First-principles data

optB86b-vdW gives a magnesium-for-tin substitution (Mg_{Sn}) in L12 Pd3Sn (1 out of 8) a largest on-site spin moment of 0.000 μ_B. PBEsol gives Zr4Ir3Co (Pm) a calculated VBM–CBM gap of 0.0 eV. r2SCAN predicts that the (100) surface of In2Ga3As2Sb3 (Imm2) (8.6 Å film) has an EA of 4.1 eV. r2SCAN predicts that BeHg3S4 (P-43m) has an onset of the high-absorption region (α ≥ 10/μm) of 2.320 eV, a reflectivity at 589 nm of 26.35 %, a real part of the complex refractive index at 589 nm of 3.062, an absorption index k at 589 nm of 0.363, a real part of the complex refractive index at 193 nm of 2.292 and an absorption index k at 193 nm of 1.449. r2SCAN gives Li3Al2GaO6 (Cm) an average nearest-neighbor distance around Al (CN = 4) of 1.802 angstrom and an average nearest-neighbor distance around Ga (CN = 4) of 1.900 angstrom. r2SCAN gives neutral antisite cobalt on the rhodium sublattice (Co_{Rh}) (site 1 of 2) in Al6 Co1 Rh3 Ru2 (I4/mmm, No. 139) (24 atoms/cell) a mean outward displacement of first-shell atoms from the defect site of -0.036 angstrom and a largest host-atom relaxation distance of 0.041 angstrom. HSE06 gives a (001)-oriented surface of baryte (barium sulphate) (3.6-Å-thick slab) an EA of 1.6 eV. r2SCAN predicts that the (100) surface of Cu8In (I4/mmm) (3.9 Å film) has a γ_surf of 1.7 J/m^2. PBEsol gives Ge3 Mo2 Si3 W1 (Cm, No. 8) a lattice parameter a of 8.624 angstrom, a lattice parameter b of 3.247 angstrom and a unit-cell parameter c of 9.756 angstrom. r2SCAN predicts that a lead-for-indium substitution (Pb_{In}) in Cr1 In1 Pt6 (P4/mmm, No. 123) (1 out of 4) has a substitution energy E_sub of 1.4 eV. r2SCAN gives a (010)-oriented surface of Cu1 P1 S1 (Pnma, No. 62) (7.1-Å-thick slab) an ionisation energy of 5.3 eV. r2SCAN+SOC predicts that a (001)-oriented surface of F8 La1 Sr2 (Immm, No. 71) (18.2-Å-thick slab) has a work function φ of 6.6 eV. Experiment gives undoped Ga0.5In0.5Sb (alloy, F-43m) a band gap of 0.43 eV. HSE06 gives Zn substituting for In in InGaSb2 (I-42d) (1 in 8) a calculated widest band gap in the vicinity of the Fermi level of 0.571 eV and a calculated HOMO-LUMO energy gap ΔEHL of 0.000 eV. LDA gives B2 Mn2 Y1 (I4/mmm, No. 139) a DOS within ~0.4 eV of EF of 0.691 states/eV per atom, a near-EF spin polarization of 5.38 % and a largest on-site spin moment of 1.847 μ_B. r2SCAN predicts that Ca3RhSn3 (C2/m) has a DOS within ~0.4 eV of EF of 0.416 states/eV per atom. r2SCAN predicts that a (11-20)-oriented surface of In6 Mg1 Sn2 (P-3m1, No. 164) (7.8-Å-thick slab) has a work function φ of 4.0 eV.